Ti2Al5Ag (Amm2) / DFT-PBEsol / volume per atom: 15.6 A^3/atom